Relaxed structures from a DFT study of these cases:
- an N vacancy with added 2 H near the interface of Al2O3 on GaN(0001)
- an N vacancy near the interface of Al2O3 on GaN(0001)

They can include metastable forms and reference structures, such as a clean host or a free molecule. Learned potentials proposed many of the starting structures, and made any amorphous part.

A periodic cell (Al52Ga75H6N74O79, charge +1), relaxed in r2SCAN:
286
Lattice="11.4785 0 0 -0.4415 11.47 0 -0.3313 -0.3754 23.6772" pbc="T T T"
N 7.838 5.523 0.028
N 0.779 10.133 0.013
N 8.718 2.486 0.099
N 2.507 4.041 0.093
N 10.937 4.818 0.119
N 6.947 8.579 0.143
N 6.522 0.209 0.221
N 0.333 1.725 0.19
N 4.735 6.283 0.164
N 1.67 7.098 0.243
N 3.894 9.407 0.169
N 10.022 7.865 0.264
N 9.141 10.919 0.275
Ga 5.143 1.518 0.673
Ga 2.147 2.239 0.729
Ga 10.454 3.031 0.739
Ga 7.333 3.767 0.665
Ga 2.531 10.665 0.726
Ga 8.284 0.761 0.836
Ga 4.285 4.499 0.773
Ga 1.207 5.278 0.793
Ga 9.549 6.042 0.768
Ga 6.539 6.777 0.762
Ga 3.484 7.614 0.777
Ga 0.315 8.406 0.781
Ga 5.659 9.863 0.805
Ga 10.951 11.375 0.78
Ga 8.667 9.114 0.868
N 5.17 1.479 2.668
N 2.095 2.275 2.72
N 10.476 2.993 2.694
N 7.369 3.76 2.677
N 9.578 6.06 2.722
N 6.514 6.815 2.728
N 3.455 7.616 2.708
N 0.32 8.403 2.71
N 5.649 9.894 2.743
N 2.53 10.672 2.694
N 10.937 11.421 2.725
N 8.275 0.72 2.765
N 4.254 4.524 2.76
N 1.193 5.33 2.759
N 8.71 9.122 2.795
Ga 3.418 0.983 3.345
Ga 5.613 3.249 3.338
Ga 10.887 4.778 3.287
Ga 4.747 6.31 3.349
Ga 1.67 7.15 3.26
Ga 3.871 9.411 3.34
Ga 6.497 0.219 3.355
Ga 0.334 1.734 3.356
Ga 8.701 2.509 3.352
Ga 2.486 4.058 3.447
Ga 7.82 5.528 3.351
Ga 10.048 7.839 3.357
Ga 6.945 8.598 3.389
Ga 0.783 10.168 3.374
Ga 9.168 10.914 3.381
N 1.732 7.347 5.172
N 6.517 0.211 5.307
N 3.421 0.97 5.306
N 0.339 1.712 5.319
N 8.715 2.474 5.315
N 5.621 3.25 5.311
N 10.818 4.704 5.261
N 7.858 5.529 5.313
N 4.756 6.304 5.313
N 10.072 7.82 5.317
N 6.966 8.597 5.337
N 3.9 9.424 5.291
N 0.784 10.175 5.32
N 9.181 10.891 5.335
H 0.329 4.899 5.407
N 2.447 4.055 5.499
H 1.53 6.4 5.478
Ga 7.397 3.749 5.948
Ga 4.302 4.519 5.945
Ga 6.538 6.804 5.945
Ga 3.507 7.653 5.927
Ga 11.38 -0.062 5.989
Ga 8.281 0.684 5.953
Ga 5.183 1.461 5.955
Ga 2.09 2.191 6.011
Ga 10.471 2.914 5.977
Ga 9.61 6.056 5.966
Ga 0.32 8.419 5.959
Ga 8.743 9.1 5.96
Ga 5.657 9.902 5.95
Ga 2.554 10.654 5.962
Ga 1.65 5.113 7.081
N 8.303 0.64 7.906
N 5.187 1.435 7.906
N 10.49 2.859 7.932
N 7.409 3.726 7.902
N 4.228 4.495 7.912
N 9.699 5.963 7.914
N 6.572 6.779 7.891
N 3.548 7.637 7.871
N 0.346 8.36 7.904
N 8.783 9.048 7.91
N 5.679 9.888 7.897
N 2.56 10.576 7.912
N -0.523 11.343 7.943
N 2.11 2.012 7.966
Ga 1.754 7.159 8.422
Ga 5.635 3.215 8.519
Ga 4.787 6.288 8.499
Ga 6.997 8.595 8.509
Ga 6.539 0.191 8.562
Ga 3.47 0.83 8.616
Ga 8.711 2.406 8.555
Ga 10.905 4.596 8.624
Ga 7.879 5.503 8.562
Ga 10.101 7.761 8.578
Ga 3.929 9.383 8.551
Ga 0.807 10.094 8.618
Ga 9.197 10.842 8.572
Ga 0.339 1.602 8.661
Ga 2.596 3.68 8.736
N 5.652 3.233 10.433
N 4.802 6.29 10.413
N 1.716 6.982 10.441
N 7.005 8.642 10.439
N 6.509 0.226 10.505
N 8.753 2.423 10.487
N 7.838 5.511 10.516
N 10.088 7.722 10.524
N 3.875 9.352 10.485
N 9.231 10.856 10.516
N 3.425 0.884 10.567
N 2.637 3.901 10.615
N 10.89 4.698 10.566
N 0.824 9.991 10.577
N 0.362 1.598 10.654
Ga 1.246 5.187 10.987
Ga 7.413 3.698 11.06
Ga 4.418 4.536 11.104
Ga 6.531 6.85 11.072
Ga 3.502 7.555 11.06
Ga 8.79 9.081 11.084
Ga 5.656 9.899 11.069
Ga 8.298 0.634 11.19
Ga 5.176 1.494 11.181
Ga 10.485 2.88 11.175
Ga 0.365 8.197 11.214
Ga 2.558 10.572 11.234
Ga 2.139 2.132 11.296
Ga 9.55 6.003 11.285
Ga -0.504 11.229 11.308
H 8.343 0.573 12.721
O 1.111 5.032 12.823
O 6.588 7.38 12.829
O 4.822 1.925 12.937
O 7.326 3.363 12.878
O 4.797 4.777 12.93
O 3.87 7.487 12.87
O 9.087 8.949 12.91
O 5.341 9.987 12.878
O 1.82 2.436 13.104
O 10.393 3.002 13.093
O 9.038 6.125 13.129
O 0.25 7.845 13.124
O -0.242 10.706 13.098
O 2.562 10.839 13.107
Al 8.144 7.671 13.665
Al 5.605 3.299 13.754
Al 0.495 3.611 13.81
Al 5.293 8.372 13.806
Al 8.723 2.903 13.901
Al 4.025 6.059 13.922
Al 0.847 6.382 13.928
Al 4.179 10.888 13.939
Al 10.573 9.2 14.067
Al 1.131 11.15 14.319
Al 2.805 2.416 14.601
O 8.644 1.329 14.751
O -0.286 5.233 14.812
O 2.426 6.198 14.764
O 6.965 8.623 14.846
Al 9.341 5.738 14.916
O 5.522 0.473 15.016
O 4.106 3.604 14.996
O 4.247 9.414 14.969
O 5.082 6.862 15.053
O 9.662 7.626 15.089
O 0.404 0.791 15.181
O 3.021 0.753 15.247
O 6.65 2.984 15.23
O 8.983 4.018 15.194
O 0.707 9.627 15.226
O 9.432 10.243 15.207
Al 10.13 0.498 15.375
O 1.326 3.173 15.398
Al 7.015 1.175 15.596
O 7.528 5.948 15.634
Al 7.95 9.647 15.942
Al 6.5 7.322 16.124
Al 7.459 4.232 16.292
Al 4.489 0.846 16.506
Al 2.411 6.499 16.513
Al -0.165 5.053 16.624
O 7.248 11.102 16.564
Al 0.593 1.972 16.651
Al 4.343 3.978 16.727
Al 4.061 9.165 16.661
O 2.573 8.226 16.849
O 10.305 1.425 16.856
O 9.727 5.831 16.948
O 0.739 6.481 16.906
Al 0.972 9.126 16.891
Al 9.624 7.616 17.016
O 7.968 8.27 17.072
O 6.134 1.449 17.207
O 3.801 2.383 17.27
O 5.32 8.062 17.344
O 5.918 4.546 17.363
O 3.228 5.226 17.415
O 10.764 8.915 17.43
O -0.069 3.548 17.52
O 3.965 10.76 17.459
O 8.491 3.836 17.777
Al 9.562 2.483 18.029
Al 7.14 0.387 18.084
O 1.498 1.414 18.121
O 1.547 9.881 18.473
Al 9.048 5.376 18.694
O 8.478 1.218 18.765
Al 3.27 2.34 18.953
O 9.687 7.233 18.992
Al 5.057 7.696 19.061
Al 10.255 9.326 19.108
Al 1.517 0 19.211
Al 5.876 4.659 19.193
O 2.108 3.699 19.339
O 8.662 10.141 19.341
O 5.891 10.818 19.254
O -0.645 11.039 19.309
Al 0.291 3.485 19.399
Al 2.914 5.336 19.372
O 4.632 6.032 19.424
O 3.736 8.835 19.431
Al 4.077 10.679 19.359
O 10.552 2.209 19.518
O 10.69 4.974 19.463
O 1.664 6.662 19.458
O 3.382 0.632 19.597
Al 1.93 8.466 19.645
Al 9.845 0.521 19.677
O 4.779 3.298 19.659
O 7.518 5.228 19.7
Al -0.204 6.685 19.808
O 6.482 8.114 19.935
Al 7.096 9.707 19.862
O 0.098 8.524 20.07
O 1.565 -0.245 21.134
O 6.701 2.108 21.348
O 0.522 3.642 21.322
O 3.025 5.155 21.303
O 3.962 10.657 21.325
O 9.298 0.651 21.409
Al 5.211 2.968 21.543
O 5.787 4.79 21.524
O 2.021 8.68 21.464
O 3.387 2.316 21.559
O 8.943 3.88 21.578
Al 7.583 5.152 21.635
O 10.772 6.346 21.553
O 7.224 9.778 21.632
Al 3.149 0.491 21.675
O 8.002 6.94 21.715
O 4.811 7.662 21.744
O 10.008 9.292 21.724
Al 0.457 9.624 21.745
Al 8.323 2.155 21.884
Al 2.217 3.668 21.878
Al 10.59 4.547 21.903
Al 6.613 8.089 21.879
Al 4.462 5.914 21.974
Al 3.65 9.033 21.99
Al 9.608 7.554 22.115
Al 8.745 10.502 22.134
H 0.011 1.33 22.846
H 6.221 -0.186 22.877
H 1.334 6.732 22.898
N 3.072 0.556 23.661
N 5.234 2.902 23.666

A periodic cell (Al52Ga75H6N74O79, charge +5), relaxed in r2SCAN:
286
Lattice="11.4785 0 0 -0.4415 11.47 0 -0.3313 -0.3754 23.6772" pbc="T T T"
N 7.836 5.485 0.034
N 0.788 10.076 0.037
N 8.722 2.446 0.104
N 2.519 3.993 0.07
N 10.937 4.775 0.122
N 6.95 8.544 0.149
N 6.528 0.159 0.221
N 0.326 1.671 0.17
N 4.743 6.253 0.154
N 3.897 9.355 0.173
N 1.672 7.048 0.267
N 10.025 7.827 0.295
N 9.145 10.882 0.28
Ga 5.151 1.468 0.634
Ga 2.152 2.171 0.637
Ga 7.339 3.725 0.633
Ga 10.46 2.985 0.71
Ga 4.314 4.456 0.697
Ga 9.547 5.997 0.747
Ga 6.543 6.743 0.74
Ga 2.539 10.611 0.708
Ga 8.286 0.717 0.817
Ga 1.214 5.221 0.753
Ga 3.487 7.567 0.763
Ga 0.321 8.353 0.793
Ga 5.659 9.817 0.793
Ga 10.955 11.321 0.761
Ga 8.664 9.083 0.855
N 2.107 2.162 2.641
N 5.179 1.424 2.656
N 10.489 2.936 2.702
N 7.387 3.715 2.667
N 4.317 4.479 2.691
N 9.578 6.006 2.72
N 6.518 6.779 2.724
N 3.451 7.558 2.725
N 2.533 10.601 2.702
N 10.945 11.357 2.729
N 8.279 0.669 2.767
N 1.221 5.239 2.784
N 0.332 8.323 2.759
N 8.707 9.085 2.796
N 5.641 9.844 2.751
Ga 2.586 3.912 3.235
Ga 10.875 4.727 3.246
Ga 6.5 0.168 3.325
Ga 3.436 0.907 3.296
Ga 0.355 1.669 3.295
Ga 8.699 2.458 3.301
Ga 5.638 3.193 3.284
Ga 7.812 5.486 3.315
Ga 4.76 6.261 3.309
Ga 1.691 7.074 3.252
Ga 10.022 7.787 3.316
Ga 3.872 9.351 3.326
Ga 6.945 8.558 3.366
Ga 0.79 10.108 3.355
Ga 9.172 10.868 3.358
N 6.517 0.164 5.302
N 3.423 0.906 5.295
N 0.352 1.667 5.304
N 8.713 2.442 5.309
N 5.632 3.207 5.281
N 2.562 3.926 5.284
N 10.904 4.725 5.295
N 7.83 5.5 5.299
N 4.746 6.275 5.298
N 1.686 7.025 5.279
N 10.027 7.767 5.3
N 6.963 8.572 5.334
N 3.862 9.339 5.312
N 0.775 10.065 5.35
N 9.194 10.859 5.343
Ga 1.228 5.222 5.377
Ga 10.472 2.919 5.789
Ga 0.319 8.246 5.787
Ga 8.284 0.644 5.906
Ga 5.192 1.426 5.901
Ga 2.113 2.156 5.924
Ga 7.39 3.726 5.888
Ga 4.323 4.491 5.869
Ga 9.577 6.004 5.913
Ga 6.517 6.79 5.91
Ga 3.443 7.558 5.894
Ga 8.734 9.073 5.939
Ga 5.637 9.854 5.91
Ga 2.541 10.601 5.927
Ga 10.95 11.361 5.955
H 0.221 3.491 7.49
H -0.008 9.168 7.745
N 4.317 4.526 7.843
N 0.23 8.176 7.833
N 8.329 0.637 7.888
N 5.215 1.451 7.874
N 2.114 2.176 7.933
N 10.828 3.094 7.868
N 7.433 3.745 7.871
N 9.539 6.006 7.901
N 6.496 6.829 7.876
N 3.408 7.589 7.874
N 8.777 9.079 7.917
N 5.655 9.879 7.876
N 2.569 10.629 7.916
N -0.053 -0.087 7.967
Ga 6.522 0.17 8.548
Ga 5.666 3.225 8.49
Ga 4.748 6.315 8.509
Ga 6.979 8.62 8.518
Ga 3.937 9.397 8.549
Ga 3.516 0.912 8.592
Ga 8.507 2.354 8.591
Ga 7.729 5.552 8.571
Ga 9.95 7.735 8.65
Ga 9.207 10.848 8.613
Ga 0.394 1.647 8.732
Ga 2.866 3.716 8.685
Ga 1.772 7.538 8.745
Ga 10.404 4.685 8.846
Ga 0.931 10.452 8.829
N 8.779 2.48 10.445
N 5.641 3.265 10.403
N 4.778 6.327 10.417
N 6.989 8.676 10.443
N 6.514 0.254 10.486
N 3.412 0.921 10.534
N 2.606 3.979 10.521
N 7.815 5.548 10.523
N 3.861 9.376 10.475
N 9.232 10.883 10.545
N 10.845 4.743 10.639
N 1.681 7.06 10.555
N 10.06 7.748 10.568
N 0.822 10.026 10.648
N 0.361 1.625 10.677
Ga 1.223 5.228 11.024
Ga 7.394 3.742 11.08
Ga 4.425 4.574 11.126
Ga 6.51 6.894 11.113
Ga 3.533 7.602 11.145
Ga 5.652 9.932 11.103
Ga 8.291 0.66 11.202
Ga 5.183 1.521 11.177
Ga 8.751 9.117 11.151
Ga 2.151 2.182 11.295
Ga 10.486 2.888 11.259
Ga 0.294 8.247 11.35
Ga 2.591 10.608 11.294
Ga 9.494 6.062 11.4
Ga -0.537 11.267 11.411
H 8.36 0.676 12.726
O 1.09 5.065 12.825
O 4.796 1.95 12.906
O 7.325 3.346 12.856
O 4.816 4.79 12.927
O 6.596 7.428 12.85
O 3.892 7.522 12.913
O 9.085 8.958 12.947
O 5.309 10.035 12.887
O 1.843 2.492 13.071
O 10.384 3.012 13.12
O -0.246 10.7 13.142
O 2.548 10.825 13.117
O 9.014 6.131 13.184
O 0.232 7.84 13.178
Al 8.141 7.691 13.746
Al 5.603 3.286 13.78
Al 0.496 3.639 13.857
Al 4.072 6.076 13.945
Al 5.31 8.428 13.866
Al 8.68 2.913 13.965
Al 0.867 6.393 14.002
Al 4.145 10.943 14.001
Al 10.555 9.199 14.176
Al 1.136 11.116 14.398
Al 2.829 2.393 14.585
O 8.664 1.311 14.749
O -0.256 5.214 14.839
O 2.474 6.165 14.752
O 6.966 8.657 14.879
O 5.549 0.528 15.017
O 4.144 3.574 14.993
Al 9.355 5.751 14.991
O 4.269 9.461 15.001
O 5.104 6.89 15.075
O 9.639 7.648 15.114
O 3.075 0.706 15.192
O 0.438 0.771 15.246
O 6.718 2.986 15.198
O 8.989 4.041 15.217
O 0.689 9.568 15.245
O 9.433 10.27 15.256
Al 10.157 0.526 15.424
O 1.371 3.143 15.373
Al 7.049 1.175 15.626
O 7.542 5.976 15.669
Al 7.953 9.671 15.993
Al 6.508 7.343 16.177
Al 7.453 4.25 16.31
Al 4.527 0.862 16.533
Al 2.48 6.531 16.494
O 7.246 11.124 16.597
Al 0.625 2.033 16.692
Al 4.321 3.969 16.738
Al -0.096 5.154 16.666
O 0.753 6.683 16.727
Al 4.095 9.199 16.7
O 10.315 1.564 16.835
O 2.646 8.233 16.846
Al 0.955 8.956 16.896
O 9.768 5.846 16.959
Al 9.588 7.622 17.09
O 7.948 8.287 17.109
O 6.157 1.491 17.221
O 3.782 2.369 17.261
O 5.902 4.539 17.35
O 3.182 5.208 17.408
O 5.332 8.072 17.375
O 0.117 3.66 17.535
O 10.729 8.914 17.45
O 3.998 10.788 17.487
O 8.49 3.859 17.785
Al 7.114 0.395 18.12
Al 9.487 2.471 18.067
O 1.521 1.425 18.152
O 1.53 9.82 18.457
Al 9.047 5.37 18.733
O 8.473 1.195 18.792
Al 3.254 2.307 18.956
O 9.667 7.196 19.014
Al 5.062 7.681 19.086
Al 10.283 9.364 19.121
Al 1.542 -0.038 19.192
Al 5.867 4.636 19.192
O 5.903 10.8 19.278
O -0.628 11.064 19.291
Al 0.307 3.485 19.399
O 2.136 3.679 19.411
Al 2.9 5.332 19.383
O 4.622 6.01 19.42
O 1.625 6.645 19.406
O 3.736 8.819 19.449
O 8.688 10.141 19.387
Al 4.096 10.658 19.392
O 10.545 2.228 19.488
O 10.679 4.96 19.505
O 3.383 0.595 19.61
O 4.791 3.257 19.645
Al 1.927 8.446 19.649
Al 9.865 0.525 19.697
O 7.504 5.21 19.709
Al -0.225 6.679 19.849
O 6.5 8.092 19.943
Al 7.114 9.688 19.872
O 0.087 8.513 20.089
O 1.573 -0.302 21.135
O 6.712 2.06 21.338
O 0.513 3.603 21.329
O 3.006 5.167 21.31
O 3.975 10.622 21.338
O 9.332 0.641 21.427
Al 5.222 2.92 21.508
O 5.78 4.749 21.526
O 2.022 8.62 21.475
O 3.402 2.281 21.562
O 8.935 3.853 21.586
Al 7.575 5.123 21.625
O 10.783 6.329 21.59
O 7.231 9.755 21.647
Al 3.155 0.45 21.653
O 8.008 6.907 21.736
O 4.825 7.634 21.741
Al 2.224 3.64 21.82
O 10.02 9.264 21.762
Al 0.464 9.578 21.753
Al 8.328 2.126 21.879
Al 10.585 4.519 21.881
Al 6.623 8.064 21.872
Al 4.466 5.891 21.955
Al 3.654 8.992 21.98
Al 9.608 7.531 22.136
Al 8.755 10.479 22.127
H -0.033 1.268 22.824
H 6.232 -0.247 22.875
H 1.331 6.692 22.921
N 3.085 0.494 23.643
N 5.254 2.846 23.648

A periodic cell (Al52Ga75H6N74O79, charge +5), relaxed in r2SCAN:
286
Lattice="11.4785 0 0 -0.4415 11.47 0 -0.3313 -0.3754 23.6772" pbc="T T T"
N 7.845 5.488 0.035
N 0.792 10.083 0.044
N 8.729 2.451 0.107
N 2.524 3.998 0.079
N 10.945 4.778 0.133
N 6.536 0.166 0.228
N 0.332 1.677 0.178
N 4.749 6.257 0.16
N 6.956 8.549 0.151
N 3.901 9.361 0.177
N 1.677 7.05 0.272
N 10.032 7.829 0.3
N 9.151 10.889 0.287
Ga 5.157 1.474 0.642
Ga 7.348 3.727 0.646
Ga 2.155 2.177 0.653
Ga 10.466 2.988 0.727
Ga 4.321 4.459 0.707
Ga 6.552 6.747 0.745
Ga 2.544 10.618 0.716
Ga 8.293 0.726 0.831
Ga 1.219 5.225 0.771
Ga 9.555 5.999 0.761
Ga 3.492 7.572 0.772
Ga 0.328 8.357 0.8
Ga 5.665 9.824 0.798
Ga 10.96 11.329 0.775
Ga 8.67 9.089 0.861
N 5.184 1.428 2.661
N 2.11 2.168 2.656
N 10.498 2.94 2.706
N 7.401 3.713 2.674
N 4.327 4.48 2.699
N 9.591 6.002 2.732
N 6.53 6.779 2.726
N 3.457 7.561 2.732
N 2.54 10.607 2.708
N 10.952 11.366 2.741
N 8.288 0.679 2.776
N 1.227 5.239 2.79
N 0.341 8.325 2.765
N 8.716 9.088 2.799
N 5.649 9.849 2.755
Ga 6.51 0.175 3.334
Ga 3.44 0.914 3.307
Ga 0.354 1.681 3.323
Ga 8.721 2.464 3.339
Ga 5.653 3.194 3.294
Ga 2.593 3.918 3.25
Ga 10.885 4.718 3.281
Ga 7.823 5.482 3.324
Ga 4.772 6.264 3.31
Ga 1.696 7.07 3.263
Ga 10.029 7.787 3.319
Ga 3.879 9.356 3.33
Ga 6.953 8.561 3.368
Ga 0.795 10.113 3.359
Ga 9.177 10.873 3.367
N 6.526 0.171 5.307
N 3.425 0.913 5.308
N 0.358 1.674 5.325
N 8.752 2.45 5.327
N 5.652 3.204 5.287
N 2.578 3.932 5.3
N 10.92 4.718 5.325
N 7.842 5.494 5.304
N 4.762 6.279 5.298
N 1.694 7.023 5.287
N 10.035 7.767 5.299
N 6.971 8.574 5.333
N 3.87 9.345 5.315
N 9.198 10.86 5.348
Ga 1.235 5.218 5.421
N 0.781 10.067 5.351
Ga 0.326 8.249 5.78
Ga 8.296 0.658 5.925
Ga 5.198 1.429 5.909
Ga 2.109 2.165 5.934
Ga 10.511 2.928 5.943
Ga 7.416 3.715 5.914
Ga 4.349 4.491 5.863
Ga 9.59 6.001 5.915
Ga 6.536 6.788 5.907
Ga 3.454 7.559 5.883
Ga 8.742 9.073 5.935
Ga 5.65 9.861 5.908
Ga 2.545 10.604 5.925
Ga -0.525 11.365 5.955
H -0.035 9.175 7.734
N 4.344 4.529 7.838
N 0.229 8.189 7.827
N 8.316 0.634 7.899
N 5.196 1.449 7.887
N 10.537 2.93 7.948
N 7.443 3.721 7.894
N 9.57 5.984 7.9
N 6.525 6.821 7.872
N 3.419 7.584 7.865
N 8.784 9.064 7.911
N 5.663 9.884 7.873
N 2.564 10.624 7.921
N -0.059 -0.087 7.967
N 2.095 2.185 7.96
Ga 6.539 0.189 8.544
Ga 8.709 2.383 8.549
Ga 5.701 3.209 8.493
Ga 4.775 6.319 8.487
Ga 6.985 8.617 8.503
Ga 3.949 9.395 8.52
Ga 3.498 0.911 8.585
Ga 2.873 3.732 8.618
Ga 7.756 5.521 8.562
Ga 9.954 7.714 8.637
Ga 9.189 10.845 8.588
Ga 0.342 1.69 8.692
Ga 10.487 4.615 8.746
Ga 1.776 7.564 8.72
Ga 0.911 10.456 8.814
N 5.627 3.248 10.416
N 2.658 4.247 10.433
N 4.814 6.351 10.398
N 6.985 8.676 10.432
N 3.888 9.331 10.447
N 6.497 0.25 10.483
N 3.427 0.848 10.542
N 8.767 2.44 10.481
N 7.804 5.529 10.523
N 1.676 7.113 10.539
N 9.191 10.853 10.524
N 10.85 4.724 10.588
N 10.053 7.732 10.56
N 0.809 10.023 10.641
N 0.331 1.563 10.697
H 2.397 3.425 10.965
Ga 1.149 5.333 11.011
Ga 7.409 3.704 11.068
Ga 4.513 4.626 11.117
Ga 6.533 6.904 11.103
Ga 3.541 7.575 11.125
Ga 8.734 9.094 11.135
Ga 5.658 9.935 11.096
Ga 8.271 0.658 11.205
Ga 5.186 1.508 11.19
Ga 10.473 2.88 11.255
Ga 0.272 8.255 11.339
Ga 2.618 10.481 11.261
Ga 9.482 6.038 11.37
Ga 10.855 11.192 11.395
Ga 2.031 1.563 11.561
H 8.329 0.575 12.731
O 1.096 5.074 12.81
O 6.569 7.453 12.843
O 4.806 1.892 12.937
O 7.31 3.339 12.861
O 4.809 4.783 12.934
O 3.865 7.528 12.901
O 9.072 8.961 12.936
O 5.24 10.071 12.868
O 1.883 2.513 13.066
O 10.393 3.026 13.124
O -0.269 10.697 13.14
O 2.488 10.932 13.052
O 9.008 6.142 13.168
O 0.23 7.844 13.169
Al 8.116 7.701 13.734
Al 5.607 3.27 13.784
Al 0.476 3.676 13.862
Al 4.072 6.089 13.938
Al 5.27 8.474 13.858
Al 8.678 2.926 13.962
Al 0.875 6.407 13.995
Al 4.107 11.04 13.998
Al 10.53 9.19 14.175
Al 1.107 11.1 14.412
Al 2.838 2.399 14.622
O 2.474 6.162 14.749
O 8.668 1.329 14.751
O -0.249 5.231 14.837
O 6.943 8.69 14.869
O 5.569 0.537 15.05
O 4.152 3.574 14.998
Al 9.348 5.773 14.976
O 4.21 9.514 14.976
O 5.082 6.93 15.068
O 9.627 7.663 15.103
O 3.097 0.689 15.162
O 0.439 0.775 15.246
O 6.718 2.997 15.212
O 8.985 4.064 15.205
O 0.679 9.554 15.24
O 9.427 10.28 15.25
Al 10.152 0.535 15.427
O 1.367 3.143 15.355
Al 7.065 1.196 15.646
O 7.527 5.998 15.649
Al 7.942 9.69 15.987
Al 6.495 7.368 16.164
Al 7.455 4.272 16.308
Al 2.487 6.538 16.49
Al 4.559 0.868 16.561
O 7.267 11.149 16.612
Al 0.62 2.046 16.697
Al 4.333 3.977 16.745
Al -0.104 5.181 16.673
O 0.754 6.711 16.72
Al 4.085 9.221 16.681
O 10.315 1.58 16.833
O 2.651 8.239 16.836
O 9.759 5.867 16.943
Al 0.947 8.931 16.895
Al 9.571 7.638 17.096
O 7.934 8.302 17.097
O 6.172 1.507 17.248
O 3.784 2.372 17.252
O 5.909 4.555 17.354
O 3.185 5.212 17.399
O 5.325 8.099 17.364
O 10.718 8.926 17.446
O 0.13 3.677 17.52
O 4.004 10.796 17.495
O 8.498 3.875 17.777
Al 7.13 0.407 18.141
O 1.528 1.425 18.136
Al 9.491 2.486 18.072
O 1.525 9.816 18.449
Al 9.045 5.384 18.733
O 8.485 1.215 18.807
Al 3.259 2.316 18.958
O 9.658 7.206 19.007
Al 5.061 7.697 19.078
Al 10.288 9.38 19.12
Al 1.551 -0.035 19.184
Al 5.87 4.649 19.202
O 5.91 10.808 19.287
O -0.622 11.077 19.288
Al 0.314 3.509 19.397
O 2.14 3.689 19.396
Al 2.904 5.341 19.387
O 4.623 6.024 19.409
O 1.628 6.653 19.402
O 8.691 10.153 19.381
Al 4.103 10.664 19.403
O 10.562 2.244 19.482
O 10.689 4.981 19.47
O 3.736 8.829 19.453
O 3.385 0.601 19.605
O 4.792 3.267 19.641
Al 9.878 0.541 19.705
O 7.511 5.215 19.712
Al 1.927 8.454 19.653
Al -0.228 6.69 19.847
O 6.499 8.101 19.939
Al 7.122 9.692 19.876
O 0.085 8.518 20.085
O 1.578 -0.298 21.134
O 6.72 2.074 21.334
O 0.52 3.63 21.323
O 3.014 5.171 21.309
O 3.975 10.629 21.342
O 9.342 0.65 21.432
Al 5.227 2.928 21.516
O 5.783 4.759 21.519
O 2.022 8.626 21.478
O 3.402 2.289 21.559
O 8.947 3.861 21.586
Al 7.582 5.129 21.633
O 10.777 6.33 21.583
O 7.241 9.759 21.648
Al 3.154 0.458 21.662
O 8.01 6.914 21.736
O 4.828 7.641 21.744
Al 2.228 3.65 21.835
O 10.025 9.27 21.765
Al 0.467 9.586 21.762
Al 8.334 2.134 21.886
Al 10.591 4.524 21.908
Al 6.626 8.07 21.876
Al 4.47 5.899 21.966
Al 3.655 8.998 21.986
Al 9.611 7.536 22.143
Al 8.762 10.487 22.136
H -0.027 1.273 22.833
H 6.243 -0.239 22.882
H 1.336 6.691 22.926
N 3.089 0.502 23.648
N 5.261 2.852 23.649
